Si substituted for Ti at the (131) twin boundary in TiSi₂ (C54 structure), 1.37 solute atoms nm⁻², cell setting with a shortest and c longest / RPBE (remark: not checked against measurements) / ΔE_seg, most stable site, referenced to the like site in bulk TiSi₂ (negative for binding) -1.17 eV